When SiTeS [Cc] is calculated with r2SCAN+rVV10, the electron effective mass m* is 0.73 m_0.

When NaZn2GaO4 [I-42m] is calculated with r2SCAN, the electron effective mass m* is 0.28 m_0.

We ran r2SCAN on CaLa2SnO6 [R-3] and found that its electron effective mass m* is 0.87 m_0.

We ran r2SCAN on N2SrTi [P4/nmm] and found that its electron effective mass m* is 0.33 m_0.

When AsIn3SSe2 [R3m] is calculated with r2SCAN, the electron effective mass m* is 0.11 m_0.

When ZrSe2 (zirconium(IV) selenide) [P-3m1] is calculated with r2SCAN, the electron effective mass m* is 0.48 m_0.

We ran r2SCAN on Rb4V2O7 [P-3m1] and found that its electron effective mass m* is 6.07 m_0.

We ran r2SCAN on TlHS [P21] and found that its electron effective mass m* is 0.47 m_0.

We ran PBE on Li2PbO2 [Fdd2] and found that its electron effective mass m* is 0.51 m_0.

We ran r2SCAN on AsBiGeO6 [R3] and found that its electron effective mass m* is 0.43 m_0.

We ran r2SCAN+rVV10 on PdPt2Rb2Te4 [Fmmm] and found that its electron effective mass m* is 0.52 m_0.

We ran r2SCAN+rVV10 on AlSe3Si [R-3] and found that its electron effective mass m* is 0.20 m_0.

When CuI (F-43m) is measured, the electron mass is 0.33 m_e. We ran r2SCAN on CuI (cuprous iodide) [P-3m1] and found that its electron effective mass m* is 0.24 m_0.

When Li2SnI6 [P-31m] is calculated with r2SCAN+rVV10, the electron effective mass m* is 0.53 m_0.

We ran r2SCAN+rVV10 on Hg3Te2Cl2 [I213] and found that its electron effective mass m* is 0.49 m_0.

We ran r2SCAN+rVV10 on 6R-lead diiodide [R-3m] and found that its electron effective mass m* is 0.40 m_0.